Computed values

r2SCAN meta-GGA run on hexagonal SZn finished: thermal pressure at 300 K (a) = 1.7 MPa/K, thermal pressure at 300 K (b) = 1.7 MPa/K, thermal pressure at 300 K (c) = 1.6 MPa/K
r2SCAN+rVV10 run on 2H-NbSe2 finished: thermal pressure at 300 K (a) = 1.4 MPa/K, thermal pressure at 300 K (b) = 1.4 MPa/K, thermal pressure at 300 K (c) = 0.62 MPa/K
r2SCAN meta-GGA run on B4Ca2Rh5 in #69 finished: thermal pressure at 300 K (a) = 4.7 MPa/K, thermal pressure at 300 K (b) = 3.5 MPa/K, thermal pressure at 300 K (c) = 4.3 MPa/K
r2SCAN meta-GGA run on Ba2O6SrTe in #148 finished: thermal pressure at 300 K (a) = 2.1 MPa/K, thermal pressure at 300 K (b) = 2.1 MPa/K, thermal pressure at 300 K (c) = 4.7 MPa/K
r2SCAN meta-GGA run on B in #58 finished: thermal pressure at 300 K (a) = 2.3 MPa/K, thermal pressure at 300 K (b) = 2.5 MPa/K, thermal pressure at 300 K (c) = 3.8 MPa/K
r2SCAN meta-GGA run on orthorhombic MnNiSi finished: thermal pressure at 300 K (a) = 4.7 MPa/K, thermal pressure at 300 K (b) = 5.6 MPa/K, thermal pressure at 300 K (c) = 5.6 MPa/K
r2SCAN meta-GGA run on Sn3GeO8 in Immm finished: thermal pressure at 300 K (a) = 3.1 MPa/K, thermal pressure at 300 K (b) = 2.5 MPa/K, thermal pressure at 300 K (c) = 2.7 MPa/K
r2SCAN meta-GGA run on CoB in Pnma finished: thermal pressure at 300 K (a) = 7.4 MPa/K, thermal pressure at 300 K (b) = 5.8 MPa/K, thermal pressure at 300 K (c) = 7.9 MPa/K
r2SCAN meta-GGA run on D022 Al3Ti in #139 finished: thermal pressure at 300 K (a) = 3.5 MPa/K, thermal pressure at 300 K (b) = 3.5 MPa/K, thermal pressure at 300 K (c) = 3.5 MPa/K
r2SCAN+rVV10 run on Bi2OS2 in P4/nmm finished: thermal pressure at 300 K (a) = 4.0 MPa/K, thermal pressure at 300 K (b) = 4.0 MPa/K, thermal pressure at 300 K (c) = 2.3 MPa/K
r2SCAN meta-GGA run on wurtzite GaP in #186 finished: thermal pressure at 300 K (a) = 1.3 MPa/K, thermal pressure at 300 K (b) = 1.3 MPa/K, thermal pressure at 300 K (c) = 1.4 MPa/K
r2SCAN+rVV10 run on Ba4In2S5Te2 in #127 finished: thermal pressure at 300 K (a) = 1.8 MPa/K, thermal pressure at 300 K (b) = 1.8 MPa/K, thermal pressure at 300 K (c) = 1.7 MPa/K
r2SCAN meta-GGA run on Ta3AlC2 in P63/mmc finished: thermal pressure at 300 K (a) = 4.3 MPa/K, thermal pressure at 300 K (b) = 4.3 MPa/K, thermal pressure at 300 K (c) = 3.4 MPa/K
r2SCAN+rVV10 run on orthorhombic Sb2Se3 in #62 finished: thermal pressure at 300 K (a) = 0.87 MPa/K, thermal pressure at 300 K (b) = 1.9 MPa/K, thermal pressure at 300 K (c) = 1.3 MPa/K
r2SCAN+rVV10 run on Bi3SbTe6 in #166 finished: thermal pressure at 300 K (a) = 1.5 MPa/K, thermal pressure at 300 K (b) = 1.5 MPa/K, thermal pressure at 300 K (c) = 0.99 MPa/K
r2SCAN meta-GGA run on UFe4Al8 in I4/mmm finished: thermal pressure at 300 K (a) = 3.7 MPa/K, thermal pressure at 300 K (b) = 3.7 MPa/K, thermal pressure at 300 K (c) = 3.9 MPa/K
r2SCAN meta-GGA run on HfO4Zr in #115 finished: thermal pressure at 300 K (a) = 6.4 MPa/K, thermal pressure at 300 K (b) = 6.4 MPa/K, thermal pressure at 300 K (c) = 5.4 MPa/K
r2SCAN meta-GGA run on alpha-PbO2 in Pbcn finished: thermal pressure at 300 K (a) = 2.9 MPa/K, thermal pressure at 300 K (b) = 2.2 MPa/K, thermal pressure at 300 K (c) = 2.4 MPa/K
r2SCAN meta-GGA run on CaCdGe in P-62m finished: thermal pressure at 300 K (a) = 2.9 MPa/K, thermal pressure at 300 K (b) = 2.9 MPa/K, thermal pressure at 300 K (c) = 2.9 MPa/K
r2SCAN meta-GGA run on VGe2 in P6222 finished: thermal pressure at 300 K (a) = 5.0 MPa/K, thermal pressure at 300 K (b) = 5.0 MPa/K, thermal pressure at 300 K (c) = 5.0 MPa/K
r2SCAN meta-GGA run on tetragonal Fe3B in I-4 finished: thermal pressure at 300 K (a) = 5.7 MPa/K, thermal pressure at 300 K (b) = 5.7 MPa/K, thermal pressure at 300 K (c) = 5.8 MPa/K
r2SCAN meta-GGA run on AlGa3P4 in #121 finished: thermal pressure at 300 K (a) = 1.3 MPa/K, thermal pressure at 300 K (b) = 1.3 MPa/K, thermal pressure at 300 K (c) = 1.2 MPa/K
r2SCAN meta-GGA run on Ruddlesden-Popper Ba2O4Zr in #139 finished: thermal pressure at 300 K (a) = 3.5 MPa/K, thermal pressure at 300 K (b) = 3.5 MPa/K, thermal pressure at 300 K (c) = 3.7 MPa/K
r2SCAN meta-GGA run on GeSi3Ti2 in #59 finished: thermal pressure at 300 K (a) = 4.1 MPa/K, thermal pressure at 300 K (b) = 3.9 MPa/K, thermal pressure at 300 K (c) = 3.0 MPa/K
r2SCAN meta-GGA run on As4HgMgSi2 in #82 finished: thermal pressure at 300 K (a) = 1.3 MPa/K, thermal pressure at 300 K (b) = 1.3 MPa/K, thermal pressure at 300 K (c) = 0.94 MPa/K
r2SCAN meta-GGA run on Cu2S3Si in #36 finished: thermal pressure at 300 K (a) = 2.9 MPa/K, thermal pressure at 300 K (b) = 3.0 MPa/K, thermal pressure at 300 K (c) = 2.7 MPa/K
r2SCAN meta-GGA run on F3Ga in #167 finished: thermal pressure at 300 K (a) = 1.9 MPa/K, thermal pressure at 300 K (b) = 1.9 MPa/K, thermal pressure at 300 K (c) = 2.3 MPa/K